Computed values

Bi3GaS3Te2Se [Pm]
functional: MACE-MPA-0 (machine-learned potential)
remark: doubtful: it includes the strain energy of another functional's geometry
energy relative to the composition-weighted average of Bi$_{3}$GaS$_{3}$Te$_{3}$ and Bi$_{3}$GaS$_{3}$Se$_{3}$ in their Pm forms: -4.905 meV per atom

Bi$_{3}$GaS$_{3}$TeSe$_{2}$ [Pm, no. 6]
functional: r2SCAN50
remark: doubtful: it includes the strain energy of another functional's geometry
energy relative to the composition-weighted average of Bi$_{3}$GaS$_{3}$Te$_{3}$ and Bi$_{3}$GaS$_{3}$Se$_{3}$ in their Pm forms: 2.128 meV per atom